First-principles data

We ran r2SCAN+rVV10 on the tetragonal lanthanum oxytelluride (101)/indium monoselenide (0001) (P6_3/mmc) interface and found that its work of separation is 0.362 J/m², its shortest distance across is 3.29 Å and its interface dipole is -1.23 eV.
We ran r2SCAN+rVV10 on the cubic scandium fluoride (110)/cubic ceria(110) interface and found that its work of separation is 2.06 J/m², its shortest distance across is 2.09 Å and its interface dipole is 3.88 eV.
We ran r2SCAN+rVV10 on the orthorhombic molybdenum trioxide (100)/cubic mercuric fluoride (110) interface and found that its work of separation is 0.242 J/m², its shortest distance across is 2.67 Å and its interface dipole is -0.376 eV.
When the tetragonal NbGa3(001)/hexagonal tungsten diboride (0001) interface is calculated with r2SCAN+rVV10, the work of separation is 4.58 J/m², the shortest distance across is 2.56 Å and the contact potential is -0.450 eV.
We ran r2SCAN+rVV10 on the cubic iron(110)/cubic calcium oxide (100) interface (remark: this method failed a lab check: work of separation) and found that its work of separation is 1.28 J/m².
We ran r2SCAN+rVV10 on the cubic nickel monoaluminide (110)/tetragonal platinum manganese (110) interface and found that its work of separation is 3.53 J/m², its shortest distance across is 2.42 Å and its contact potential is 0.256 eV.
We ran r2SCAN+rVV10 on Fm-3m CoSi2(110) on P6/mmm YSi2(10-10) and found that its work of separation is 2.29 J/m², its shortest distance across is 2.19 Å and its contact potential is 0.488 eV.
When the hexagonal strontium(10-10)/monoclinic Pt5Se4(001) interface is calculated with r2SCAN+rVV10, the work of separation is 2.40 J/m², the shortest distance across is 2.86 Å and the contact potential is -2.74 eV.
We ran r2SCAN+rVV10 on the orthorhombic yttrium orthoaluminate (100)/hafnium oxide (110) (Pca2_1) interface and found that its work of separation is 2.41 J/m², its shortest distance across is 2.06 Å and its interface dipole is 0.283 eV.
When the tetragonal magnesium fluoride (100)/tetragonal AgYTe2(100) interface is calculated with r2SCAN+rVV10, the work of separation is 0.420 J/m², the shortest distance across is 2.30 Å and the interface dipole is -0.632 eV.
When Fm-3m Mg2Si(110) on Fm-3m PbTe(100) is calculated with r2SCAN+rVV10, the work of separation is 0.737 J/m², the shortest distance across is 2.61 Å and the interface dipole is -0.0224 eV.
When the cubic lithium bromide (100)/cubic manganese selenide (100) interface is calculated with r2SCAN+rVV10, the work of separation is 0.647 J/m², the shortest distance across is 2.70 Å and the interface dipole is -0.483 eV.